We ran HSE06 hybrid DFT on silver at the aluminum position (Ag_{Al}) in zinc blende AlAs (remark: may be too deep) and found that its zero phonon line (electron capture at charge -1) is 0.98 eV, its relaxation energy (electron capture at charge -1) is 0.17 eV, its mean phonon energy (electron capture at charge -1) is 40 meV, its lower bound on the Huang Rhys factor (electron capture at charge -1) is 4.2, its classical barrier to nonradiative capture (electron capture at charge -1) is 0.99 eV and its emission peak if radiative (electron capture at charge -1) is 0.82 eV.

We ran harmonic transition-state theory on RPBE//rev-vdW-DF2 on bond scission in SiClCH3* yielding SiCH3* + Cl* on hexagonal MoSi2(10-11) terminated by Si atoms (remark: the saddle has no imaginary mode on a rigid slab; the surface itself rearranges) and found that its log10 of the forward rate constant in s⁻¹ (200 °C) is 7.7, its log10 of the forward rate constant in s⁻¹ (300 °C) is 8.5, its log10 of the forward rate constant in s⁻¹ (400 °C) is 9.0 and its log10 of the backward rate constant in s⁻¹ (300 °C, per site at unit coverages) is 5.3.